Compound  Symmetry  Theory  ΔHf [eV/atom]
orthorhombic BaCaGa₄O₈  Imm2, No. 44  r2SCAN  -2.45
trigonal Ba₂Sr₃O₅  P3̄m1, No. 164  r2SCAN  -2.88
orthorhombic GeV₂O₇  Cmmm, No. 65  r2SCAN+rVV10  -2.08
monoclinic Fe₄W₂O₉  C2/c, No. 15  r2SCAN+U  -1.72
trigonal SrCuCrF₆  P3̄1c, No. 163  r2SCAN+U  -2.98
tetragonal NaCaAlIrO₆  P4/n, No. 85  r2SCANh  -2.08
monoclinic NiAu₄S₃  C2, No. 5  r2SCAN+rVV10  -0.04
orthorhombic YVO₄  Cmc2₁, No. 36  r2SCAN  -3.11